Crystal	Case	Functional	Remark	Log10 of the reaction probability per collision from the gas (300 °C, if the layer doesn't block it)
scission of surface-bound Rh(CH2CHCH2)(CO)2 into surface-bound Rh(CH2CHCH2)(CO) and CO on Rh(111) predosed with O to 7.9 atoms/nm²	surface cell area 1.01 nm²	harmonic transition-state theory on r2SCAN+rVV10//rev-vdW-DF2	the same calculation in rev-vdW-DF2 missed its lab check on clean surfaces' barriers; the saddle has no imaginary mode on a rigid slab; the layer rearranges into a higher form than its reference, and a lower one may exist; the search may have missed a lower arrangement of the layer; the slab's lower magnetic state isn't used; may be too fast, as any rise to the separated fragments isn't counted	0.0
reaction Ru(C6H6)(chd)* → Ru(cyclo[CH2CHCHCHCHCH])(C6H6)* + H* on Al-terminated RuAl(100) precovered with 16.1 H per nm²	1.61 nm² cell, chd: 1,3-cyclohexadiene	harmonic transition-state theory on rev-vdW-DF2	this method missed its lab check on clean surfaces' barriers; any barrier to entering the layer is left out; DFT didn't follow the whole path; may be too fast, as any rise to the separated fragments isn't counted	-6.2